{"formula": "NaAlSe2", "sg": "P-3m1", "xc": "PET-OMat-S (machine-learned potential)", "formation enthalpy [eV/atom]": -0.99}
{"formula": "LaCu2P2", "sg": "P-3m1", "xc": "PET-MAD-S 1.6 (machine-learned potential)", "formation enthalpy [eV/atom]": -0.81}
{"formula": "CaP2N4", "sg": "Cc", "xc": "GGA-PBEsol", "formation enthalpy [eV/atom]": -0.92}
{"formula": "In3P2As", "sg": "P6_3mc", "xc": "r²SCAN", "formation enthalpy [eV/atom]": -0.37}
{"formula": "BaSrBiBr", "sg": "R-3m", "xc": "PET-OMAD-S (machine-learned potential)", "formation enthalpy [eV/atom]": -1.45}
{"formula": "Ta2Mo2S7Se", "sg": "P3m1", "xc": "HSE", "remark": "doubtful: it includes the strain energy of another functional's geometry", "formation enthalpy [eV/atom]": -0.81}
{"formula": "Sb2SiO5", "sg": "Cmc21", "xc": "r²SCAN", "remark": "doubtful: it relaxed to a cell whose proportions differ from the given one's by over 8%", "formation enthalpy [eV/atom]": -1.95}
{"formula": "Ga3AlN2As2", "sg": "Pmm2", "xc": "GGA-PBEsol", "formation enthalpy [eV/atom]": -0.25}
{"formula": "ScPt5Si", "sg": "P4/mmm", "xc": "MACE-MPA-0 (machine-learned potential)", "formation enthalpy [eV/atom]": -0.94}
{"formula": "Mn2B", "sg": "I4/mcm", "measured": "formation enthalpy = -91.6 kJ/mol, or -0.316 eV/atom (tetragonal, 298 K)", "xc": "RPA@r2SCAN", "formation enthalpy [eV/atom]": -0.39}
{"formula": "KSbS2", "sg": "P-3m1", "xc": "BEEF-vdW", "formation enthalpy [eV/atom]": -0.74}
{"formula": "Ta6MoW3", "sg": "Amm2", "xc": "GGA-PBEsol", "formation enthalpy [eV/atom]": -0.11}
{"formula": "CaLaIn4", "sg": "Imm2", "xc": "r²SCAN", "formation enthalpy [eV/atom]": -0.60}
{"formula": "Cu2SnO2", "sg": "C2/c", "xc": "GGA-PBEsol", "formation enthalpy [eV/atom]": -0.76}
{"formula": "Cs5CuSb2", "sg": "R-3m", "xc": "PET-OMat-S+D3(BJ) (machine-learned potential)", "formation enthalpy [eV/atom]": -0.34}
{"formula": "defect chalcopyrite zinc indium telluride", "xc": "PET-OMAD-S (machine-learned potential)", "formation enthalpy [eV/atom]": -0.32}
{"formula": "Mg2Sn3O8", "sg": "C2/m", "xc": "GGA-PBEsol", "formation enthalpy [eV/atom]": -1.99}
{"formula": "WPtMo2S8", "sg": "P-6m2", "xc": "HSE06+D3(BJ)", "formation enthalpy [eV/atom]": -0.71}
{"formula": "V6RuCo", "sg": "Pm-3", "xc": "PET-OMat-S (machine-learned potential)", "formation enthalpy [eV/atom]": -0.21}
{"formula": "silver(I) oxide (Ag2O)", "sg": "P4_2/mnm", "measured": "Ag2O (phase not stated): formation enthalpy = -31 kJ/mol (from decomposition to the elements)", "xc": "r²SCAN", "formation enthalpy [eV/atom]": -0.05}
{"formula": "GaSiS", "sg": "R-3m", "xc": "r2SCAN+rVV10", "formation enthalpy [eV/atom]": -0.52}
{"formula": "BaSrS2O6", "sg": "R-3", "xc": "r²SCAN", "formation enthalpy [eV/atom]": -2.28}
{"formula": "InAlO2", "sg": "Cm", "xc": "r2SCAN+rVV10", "formation enthalpy [eV/atom]": -2.20}
{"formula": "MgScCu2", "sg": "P6_3/mmc", "xc": "GGA-PBEsol", "formation enthalpy [eV/atom]": -0.19}
{"formula": "CaNi3", "sg": "R-3m", "xc": "SevenNet-0 (machine-learned potential)", "formation enthalpy [eV/atom]": -0.08}
{"formula": "SrMgAg2Ga2", "sg": "P-3m1", "xc": "MS0", "formation enthalpy [eV/atom]": -0.38}
{"formula": "SnAs3", "sg": "Pmm2", "xc": "HSE", "formation enthalpy [eV/atom]": 0.04}
{"formula": "Ru2RhNi", "sg": "P2/m", "xc": "DFT-LDA", "formation enthalpy [eV/atom]": 0.15}
{"formula": "V2NiSi", "sg": "P4/mmm", "xc": "GGA-PBEsol", "formation enthalpy [eV/atom]": -0.48}
{"formula": "K2NbF4", "sg": "I4/mmm", "xc": "PET-MAD-S 1.6 (machine-learned potential)", "formation enthalpy [eV/atom]": -2.54}
{"formula": "K3TaTe4", "sg": "I-43m", "xc": "GGA-PBEsol", "formation enthalpy [eV/atom]": -0.70}
{"formula": "Zr2RhAu", "sg": "P4/mmm", "xc": "r²SCAN", "formation enthalpy [eV/atom]": -0.60}